{"compound": "MgZn5O6", "space_group": "P3m1, no. 156", "method": "DFT (LDA)", "lattice parameter along the a axis [angstrom]": 3.208, "unit-cell parameter c [angstrom]": 15.42, "ρ_calc [g cm⁻³]": 5.405, "avg. NN distance rNN [angstrom]": 1.950}
{"compound": "TbYAl4", "space_group": "P6/mmm, no. 191", "system": "-2.4% biaxial strain in the (11-20) plane", "method": "DFT-PBEsol", "lattice parameter along the a axis [angstrom]": 4.454, "unit-cell parameter c [angstrom]": 6.756, "ρ_calc [g cm⁻³]": 5.001, "avg. NN distance rNN [angstrom]": 2.724, "minimum distance from Tb to its nearest neighbors [angstrom]": 3.045, "maximum distance from Tb to its first-shell neighbors [angstrom]": 3.378}
{"compound": "ordered In0.25Ga0.75Se0.75S0.25", "space_group": "P3m1, no. 156", "system": "+1.5% biaxial strain in the (0001) plane", "method": "PBE+D3(BJ)", "lattice parameter along the a axis [angstrom]": 3.850, "unit-cell parameter c [angstrom]": 15.79, "ρ_calc [g cm⁻³]": 4.860, "avg. NN distance rNN [angstrom]": 2.507, "minimum distance from Ga to its nearest neighbors [angstrom]": 2.427, "maximum distance from Ga to its first-shell neighbors [angstrom]": 2.613}
{"compound": "baddeleyite-type titanium(IV) oxide", "system": "+3% biaxial strain in the (100) plane", "method": "DFT-PBEsol", "remark": "doubtful", "lattice parameter along the a axis [angstrom]": 4.754, "maximum distance from Ti to its first-shell neighbors [angstrom]": 2.435, "out-of-plane strain normal to (100) [%]": -0.952}
{"compound": "GaAl2B3N6", "space_group": "Cm, no. 8", "system": "+0.75% uniaxial strain along [010]", "method": "PBE+D3(BJ)", "lattice parameter along the a axis [angstrom]": 10.99, "unit-cell edge length b [angstrom]": 2.727, "unit-cell parameter c [angstrom]": 8.488, "ρ_calc [g cm⁻³]": 3.717, "avg. NN distance rNN [angstrom]": 1.613, "minimum distance from B to its nearest neighbors [angstrom]": 1.447}
{"compound": "Na2NbNO6", "space_group": "R32, no. 155", "method": "DFT-PBEsol", "lattice parameter along the a axis [angstrom]": 5.570, "unit-cell parameter c [angstrom]": 16.00, "ρ_calc [g cm⁻³]": 2.883, "avg. NN distance rNN [angstrom]": 1.674, "minimum distance from Na to its nearest neighbors [angstrom]": 2.263, "maximum distance from Na to its first-shell neighbors [angstrom]": 2.263}
{"compound": "Ag3Zn3Ge2", "space_group": "Pmm2, no. 25", "method": "DFT (r2SCAN)", "lattice parameter along the a axis [angstrom]": 4.595, "unit-cell edge length b [angstrom]": 5.797, "unit-cell parameter c [angstrom]": 4.967, "ρ_calc [g cm⁻³]": 8.345, "avg. NN distance rNN [angstrom]": 2.776, "minimum distance from Zn to its nearest neighbors [angstrom]": 2.761}
{"compound": "NaCl-type tin monoarsenide", "method": "DFT-PBEsol", "lattice parameter along the a axis [angstrom]": 5.716, "ρ_calc [g cm⁻³]": 6.888, "avg. NN distance rNN [angstrom]": 2.858, "expt.": "a = 5.7 Å (rock salt)"}